When Pd2In in Pnma is calculated with r²SCAN, the In-site Vzz is 6.62 ×10²¹ V/m², the In quadrupolar asymmetry parameter ηQ is 0.38, the magnitude of e²qQ/h at the In site is 124 MHz and the frequency of the uppermost In NQR line is 20.4 MHz. When Ba2SrPd4Sn3 in P-4m2 is calculated with r²SCAN, the Ba-site Vzz is -4.95 ×10²¹ V/m², the Ba quadrupolar asymmetry parameter ηQ is 0.22, the magnitude of e²qQ/h at the Ba site is 28.2 MHz, the frequency of the uppermost Ba NQR line is 14.2 MHz, the Sr-site Vzz is 10.6 ×10²¹ V/m² and the Sr quadrupolar asymmetry parameter ηQ is 0.00. When colquiriite-type LiCaGaF6 is calculated with r²SCAN, the Li-site Vzz is -0.022 ×10²¹ V/m², the Li quadrupolar asymmetry parameter ηQ is 0.00, the magnitude of e²qQ/h at the Li site is 0.022 MHz, the frequency of the uppermost Li NQR line is 0.011 MHz, the Ca-site Vzz is -1.02 ×10²¹ V/m² and the Ca quadrupolar asymmetry parameter ηQ is 0.00. We ran r2SCAN+rVV10 on monoclinic SbSe2 in #12 and found that its Sb-site Vzz is -17.6 ×10²¹ V/m², its Sb quadrupolar asymmetry parameter ηQ is 0.09, its magnitude of e²qQ/h at the Sb site is 232 MHz and its frequency of the uppermost Sb NQR line is 69.3 MHz.